Computed values

β-Si3N4(0001) with 6.0 OH and 6.0 NH per nm², reaction Ru(acac)2(CO)2 → Ru(acac)2(CO)* + CO (Ru(acac)2(CO)2 = bis(acetylacetonato)dicarbonylruthenium), 1.50 nm² cell, gas at 10 Pa by transition-state theory on r2SCAN+rVV10 (remark: this method missed its lab check on sticking probabilities; a lower path may exist; the saddle may be that of another motion; the slab has a lower form; with estimated vibrations) → log10(net TOF / s⁻¹) at 150 °C, without competing reactions -17.9, log10(net TOF / s⁻¹) at 250 °C, without competing reactions -15.0, log10(net TOF / s⁻¹) at 350 °C, without competing reactions -13.0, log10(net TOF / s⁻¹) at 450 °C, without competing reactions -11.5